Simulation summary

compound; space group; case; theory; remark; formation energy per atom [eV atom⁻¹]
HfGeSi4N8; Pm, #6; -; MS2; doubtful: it includes the strain energy of another functional's geometry; -0.97
Na4MnNiCl8; P2/m; -; PET-OMat-S (machine-learned potential); -; -1.55
ordered Hf0.5Ti0.5SnO4; P3m1, #156; -; MACE-MPA-0 (machine-learned potential); -; -2.38
ordered Hf0.6Zr0.4N; R-3m, #166; -; MACE-MPA-0 (machine-learned potential); -; -1.79
TaMoSe4; Cm, #8; -; r2SCAN+rVV10; -; -0.83
WVC2; Pmm2, #25; -; AM05; doubtful: it includes the strain energy of another functional's geometry; -0.13
GeBi2Te4; R3m; sheet, 1 layer; DFT-PBE; doubtful: it includes the strain energy of another functional's geometry; -0.17
ordered AlP0.25As0.75; Cm, #8; -; PET-OMat-S+D3(BJ) (machine-learned potential); -; -0.44
ordered In0.75Ga0.25Sb; Cm, #8; -; DFT-r2SCAN; doubtful: it includes the strain energy of another functional's geometry; -0.22
ordered GaAl0.5In0.5O3; R3, #146; -; RPBE; doubtful: it includes the strain energy of another functional's geometry; -1.80
In5GaSe6; Cm, #8; 2D sheet, 1 layer thick; PBE+D3(BJ); -; -0.43
AuAgAl; R3m, #160; -; r2SCAN+rVV10; doubtful: it includes the strain energy of another functional's geometry; -0.13